DFT results

Compound, Case, Theory, Remark, Result
"SiMe4 adsorbed on hydroxylated monoclinic HfO2(-111), with 2.3 terminal OH and 2.3 bridging OH per nm²", "coverage 0.76 per nm², intact", RPBE-D3//r²SCAN+rVV10, not checked against measurements, binding energy to the surface (negative if bound) -0.57 eV
Cu(111) with adsorbed N2H4, -, optB88-vdW//rev-vdW-DF2, the same calculation in rev-vdW-DF2 missed its lab check, ΔE_ads (negative for stable adsorption) -0.83 eV; E_form using NH3 gas and H2 gas as references 1.05 eV
CF2 adsorbed on hydroxylated α-cristobalite SiO2(101) with 4.9 single Si–OH groups per nm², "intact molecule, surface coverage 0.61 nm^-2", RPA@PBEsol//r²SCAN+rVV10, "not checked against measurements; at best metastable, as a reacted form is lower in r2SCAN+rVV10", binding energy to the surface (negative if bound) -0.25 eV
ZnF2 adsorbed on W(110), -, r²SCAN+rVV10//rev-vdW-DF2, "the same calculation in rev-vdW-DF2 missed its lab check; an adsorbate has partly split; some starts fell apart, so it may be short-lived", "ΔE_ads (negative for stable adsorption) -2.94 eV; ΔEf (vs. Zn(s), HF(g), H2(g)) -2.36 eV"